Calculated properties

tetragonal Sr2Zn7In in P-4m2 was studied in r²SCAN, where its imaginary dielectric function ε_2 (interband only) at 3 eV equals 8.0 and its imaginary dielectric function ε_2 (interband only) at 5 eV equals 4.1.
Within r²SCAN, orthorhombic Ca5Pd6In in Immm is found to have an imaginary dielectric function ε_2 (interband only) at 0.5 eV of 109, an imaginary dielectric function ε_2 (interband only) at 0.75 eV of 68, an imaginary dielectric function ε_2 (interband only) at 1 eV of 32, an imaginary dielectric function ε_2 (interband only) at 1.25 eV of 19, an imaginary dielectric function ε_2 (interband only) at 1.5 eV of 11 and an imaginary dielectric function ε_2 (interband only) at 2 eV of 6.7.
orthorhombic Sc6Rh5Cu in Immm was studied in r²SCAN, where its imaginary dielectric function ε_2 (interband only) at 0.5 eV equals 125, its imaginary dielectric function ε_2 (interband only) at 0.75 eV equals 51, its imaginary dielectric function ε_2 (interband only) at 1 eV equals 30, its imaginary dielectric function ε_2 (interband only) at 1.25 eV equals 19, its imaginary dielectric function ε_2 (interband only) at 1.5 eV equals 14 and its imaginary dielectric function ε_2 (interband only) at 2 eV equals 9.6.
Within r²SCAN, TiNbVAl in F-43m is found to have an imaginary dielectric function ε_2 (interband only) at 3 eV of 26 and an imaginary dielectric function ε_2 (interband only) at 5 eV of 8.5.
Within r²SCAN, orthorhombic YMg6Zn6 in Immm is found to have an imaginary dielectric function ε_2 (interband only) at 3 eV of 11 and an imaginary dielectric function ε_2 (interband only) at 5 eV of 2.7.
Within r²SCAN, orthorhombic Ti3SiC in Pnma is found to have an imaginary dielectric function ε_2 (interband only) at 3 eV of 14 and an imaginary dielectric function ε_2 (interband only) at 5 eV of 10.
Within r²SCAN+rVV10, tetragonal La5SiTe4 in I4/m is found to have an imaginary dielectric function ε_2 (interband only) at 3 eV of 5.9 and an imaginary dielectric function ε_2 (interband only) at 5 eV of 10.
hexagonal Zr6RuSi2 in P-62m was studied in r²SCAN, where its imaginary dielectric function ε_2 (interband only) at 0.5 eV equals 93, its imaginary dielectric function ε_2 (interband only) at 0.75 eV equals 60, its imaginary dielectric function ε_2 (interband only) at 1 eV equals 41, its imaginary dielectric function ε_2 (interband only) at 1.25 eV equals 29, its imaginary dielectric function ε_2 (interband only) at 1.5 eV equals 26 and its imaginary dielectric function ε_2 (interband only) at 2 eV equals 18.